{"formula": "Pb2ZrTiO6", "sg": "P4mm", "case": "-1.2% biaxial strain in the (110) plane", "xc": "GGA-PBEsol", "remark": "doubtful", "electron effective mass m* [m_0]": 0.76}
{"formula": "orthorhombic Rb2TaNbO6", "sg": "Pmm2", "xc": "r²SCAN", "electron effective mass m* [m_0]": 0.57}
{"formula": "TaS2", "case": "sheet, -2.4% biaxial strain in its plane", "xc": "PET-OMAD-S (machine-learned potential)", "lowest zone-centre optic mode frequency (negative when imaginary) [cm-1]": 239.2}
{"formula": "CsCl-type IrGa", "sg": "Pm-3m", "case": "on the lattice of IrAl", "xc": "r²SCAN", "remark": "doubtful: differences from other cells or methods may come from unequal k-meshes, smearings or other settings", "bulk elastic modulus [GPa]": 291}
{"formula": "monoclinic In4As3Sb", "sg": "Cm", "xc": "r²SCAN", "volume per atom [Å^3/atom]": 30}
{"formula": "hexagonal Al3Ta3N8", "sg": "P-6", "case": "at 15 GPa", "xc": "DFT-LDA", "electron effective mass m* [m_0]": 0.77}
{"formula": "CdSn3Cu2O6", "sg": "P4mm", "xc": "DFT-LDA", "net spin moment [Bohr magnetons per atom]": 0.0}
{"formula": "Ni3Pd3Sn2", "sg": "Pmm2", "xc": "GGA-PBEsol", "formation enthalpy [eV/atom]": -0.3}
{"formula": "trigonal Ge3S2Se", "sg": "P-3m1", "xc": "MACE-MPA-0 (machine-learned potential)", "lowest zone-centre optic mode frequency (negative when imaginary) [cm-1]": -72.87}
{"formula": "cubic CuCl", "sg": "Fm-3m", "xc": "HSE", "calculated band gap E_g [eV]": 2.4, "measured": "CuCl (F-43m): band gap 3.4 eV (0 K)"}
{"formula": "tetragonal WO3", "sg": "P4/ncc", "case": "+3% uniaxial strain along [110], other dimensions held", "xc": "GGA-PBEsol", "average nearest-neighbor distance [angstrom]": 1.840, "minimum first-shell coordination distance d_min of O [angstrom]": 1.773, "largest O–ligand distance in the first coordination shell [angstrom]": 1.935}
{"formula": "hexagonal WSeTe", "sg": "P-6m2", "case": "+0.5% biaxial strain in the (0001) plane", "xc": "rev-vdW-DF2", "strain perpendicular to the (0001) plane [%]": -0.239}
{"formula": "trigonal GaAlP2", "sg": "P3m1", "case": "on the lattice of GaAlAs2", "xc": "GGA-PBEsol", "lowest zone-centre optic mode frequency (negative when imaginary) [cm-1]": 99.22}
{"formula": "monoclinic ZrTiO4", "sg": "P21/m", "case": "at 2.5 GPa", "xc": "GGA-PBE", "largest O–ligand distance in the first coordination shell [angstrom]": 2.143, "relative volume change [%]": -1.883}
{"formula": "SnSSe", "case": "atomically thin sheet, +1% biaxial strain in its plane", "xc": "HSE", "remark": "doubtful", "ionisation energy [eV]": 7.0}
{"formula": "MgZnO2", "sg": "R3m", "case": "+2.4% biaxial strain in the (0001) plane", "xc": "GGA-PBEsol", "lowest zone-centre optic mode frequency (negative when imaginary) [cm-1]": 124.6, "mean electronic dielectric constant ε_∞": 3.959}